Simulation summary

Calculations on the (100) surface of Y(SeO3)F in P21/m (ending in F over Se) with r2SCAN yield an isotropic surface stress f (tensile positive) of 0.6 N/m.
Calculations on the (001) face of AuGeP in C2, No. 5 (outermost layer Ge, subsurface Au) with r2SCAN yield an isotropic surface stress f (tensile positive) of 0.3 N/m.
Calculations on the (112) face of CaBe2Ge2-type UCo2P2 (outermost layer Co, subsurface P) with r2SCAN yield an isotropic surface stress f (tensile positive) of 1.3 N/m.
With r2SCAN+U, we obtain for the (010) surface of Sr2Ni(SeO3)3 in P-1 (ending in O over SrSe) an isotropic surface stress f (tensile positive) of -0.4 N/m.
Calculations on the (1-21) face of Rb4CuSi2O7 in P-1, No. 2 (outermost layer O (out of SiO), subsurface Si (out of SiO) and RbO) with r2SCAN yield an isotropic surface stress f (tensile positive) of -0.3 N/m.
With r2SCAN, we obtain for the (100) face of Heusler Fe2VGa (outermost layer a half layer of Fe, subsurface VGa) an isotropic surface stress f (tensile positive) of 2.0 N/m.
With r2SCAN, we obtain for the (10-10) face of BiRuSbO6 in P-31c, No. 163 (outermost layer a half layer of Bi2O4, subsurface RuSb) an isotropic surface stress f (tensile positive) of -0.1 N/m.
Calculations on the (201) face of β-LaS2 (outermost layer S, subsurface S and 2 S) with r2SCAN yield an isotropic surface stress f (tensile positive) of 0.2 N/m.